DFT results

Q: What does ωB97M-V//ωB97X-D3(BJ) give for the gas-phase dissociation Te(SH)2⁻ → Te(SH) + SH⁻ (remark: not checked against measurements)?
A: The energy of dissociation at 0 K is 1.26 eV.

Task: estimate the ωB97M-V//ωB97X-D3(BJ) result for the gas-phase dissociation CoCl2(NMe3)⁻ → CoCl2⁻ + NMe3 (remark: not checked against measurements).
Answer: energy of dissociation at 0 K 0.22 eV

Q: What does ωB97M-V//ωB97X-D3(BJ) give for the gas-phase dissociation SnF4(PH3)⁺ (in loosely held pieces) → SnF4⁺ + PH3 (remark: not checked against measurements)?
A: The energy of dissociation at 0 K is 4.59 eV.

Task: estimate the ωB97M-V//ωB97X-D3(BJ) result for NH2⁻ loss from Zr(NH2)2⁻ to form Zr(NH2) in the gas phase (remark: not checked against measurements; a ground state's spin is unsure).
Answer: energy of dissociation at 0 K 4.06 eV

Q: What does ωB97M-V//ωB97X-D3(BJ) give for the gas-phase dissociation W(O)H⁻ → WO + H⁻ (remark: not checked against measurements; a ground state's spin is unsure)?
A: The energy of dissociation at 0 K is 3.38 eV.

Q: What does ωB97M-V//ωB97X-D3(BJ) give for the gas-phase dissociation SiH2(C2H4)⁻ (rearranged) → SiH(C2H4)⁻ + H (remark: not checked against measurements; the ion is at best metastable)?
A: The energy of dissociation at 0 K is 1.66 eV.

Q: What does ωB97M-V//ωB97X-D3(BJ) give for the gas-phase dissociation RhCp(CNMe)⁺ → Rh(CNMe) + Cp⁺ (CNMe: methyl isocyanide) (remark: not checked against measurements)?
A: The energy of dissociation at 0 K is 5.38 eV.

Q: What does ωB97M-V//ωB97X-D3(BJ) give for the gas-phase dissociation Si(OMe)2⁺ → Si(OMe)⁺ + OCH3 (remark: not checked against measurements)?
A: The energy of dissociation at 0 K is 2.23 eV.

Q: What does ωB97M-V//ωB97X-D3(BJ) give for gas-phase fragmentation of the HfCl3(NC4H8)⁻ anion to HfCl3⁻ and neutral NC4H8 (ligand: pyrrolidino) (remark: not checked against measurements)?
A: The energy of dissociation at 0 K is 3.45 eV.

Task: estimate the ωB97M-V//ωB97X-D3(BJ) result for the gas-phase dissociation CH2=CF⁺ → CF + CH2⁺ (parent molecule: 1-fluorovinyl radical) (remark: not checked against measurements).
Answer: energy of dissociation at 0 K 6.96 eV

Task: estimate the ωB97M-V//ωB97X-D3(BJ) result for the gas-phase dissociation InH2(NEt2)⁺ → InH(NEt2)⁺ + H (remark: not checked against measurements).
Answer: energy of dissociation at 0 K 1.93 eV

Task: estimate the ωB97M-V//ωB97X-D3(BJ) result for the splitting of a free, rearranged CF2I2⁺ ion into neutral CFI2 and a singly charged fluorine cation (remark: not checked against measurements).
Answer: energy of dissociation at 0 K 12.68 eV

Q: What does ωB97M-V//ωB97X-D3(BJ) give for the gas-phase dissociation SiH3(NEt2)⁺ → SiH3 + NEt2⁺ (rearranged) (remark: not checked against measurements)?
A: The energy of dissociation at 0 K is 1.02 eV.

Task: estimate the ωB97M-V//ωB97X-D3(BJ) result for removal of a neutral OH fragment from MoO(OH)2⁺ in vacuum to leave MoO(OH)⁺ (remark: not checked against measurements).
Answer: energy of dissociation at 0 K 4.25 eV

Task: estimate the ωB97M-V//ωB97X-D3(BJ) result for the gas-phase dissociation SbH2(iPr)⁻ → SbH2 + iPr⁻ (remark: not checked against measurements; the ion is at best metastable).
Answer: energy of dissociation at 0 K 1.72 eV

Q: What does ωB97M-V//ωB97X-D3(BJ) give for the gas-phase dissociation Cu(OMe)2⁺ → Cu(OMe)⁺ + OCH3 (remark: not checked against measurements; a ground state's spin is unsure)?
A: The energy of dissociation at 0 K is 2.04 eV.

Task: estimate the ωB97M-V//ωB97X-D3(BJ) result for removal of a neutral CO fragment from MnH(CO)3⁺ in vacuum to leave MnH(CO)2⁺ (remark: not checked against measurements; a ground state's spin is unsure).
Answer: energy of dissociation at 0 K 0.65 eV

Task: estimate the ωB97M-V//ωB97X-D3(BJ) result for the gas-phase dissociation CuF(NH2)⁻ → CuF + NH2⁻ (remark: not checked against measurements; the double hybrid and the other functionals disagree).
Answer: energy of dissociation at 0 K 4.28 eV

Task: estimate the ωB97M-V//ωB97X-D3(BJ) result for the gas-phase dissociation NHiPr⁻ → NiPr + H⁻ (parent molecule: isopropylaminyl radical) (remark: not checked against measurements).
Answer: energy of dissociation at 0 K 3.56 eV

Q: What does ωB97M-V//ωB97X-D3(BJ) give for gas-phase fragmentation of the TaCl5(NH3)⁻ anion to TaCl5⁻ and neutral NH3 (remark: not checked against measurements)?
A: The energy of dissociation at 0 K is 0.92 eV.

Task: estimate the ωB97M-V//ωB97X-D3(BJ) result for the gas-phase dissociation SiMe3Br⁻ (in loosely held pieces) → SiMe2Br + CH3⁻ (remark: not checked against measurements; the ion is at best metastable).
Answer: energy of dissociation at 0 K 3.27 eV

Q: What does ωB97M-V//ωB97X-D3(BJ) give for the gas-phase dissociation MoMeF4⁻ → MoMeF3 + F⁻ (remark: not checked against measurements)?
A: The energy of dissociation at 0 K is 3.55 eV.

Task: estimate the ωB97M-V//ωB97X-D3(BJ) result for Br⁺ elimination from GeClBr2⁺ in vacuum to yield GeClBr (remark: not checked against measurements).
Answer: energy of dissociation at 0 K 4.79 eV

Q: What does ωB97M-V//ωB97X-D3(BJ) give for the gas-phase dissociation MoO2Cl(NMe2)⁻ → MoO2(NMe2)⁻ + Cl (remark: not checked against measurements; far from the other functionals)?
A: The energy of dissociation at 0 K is 4.43 eV.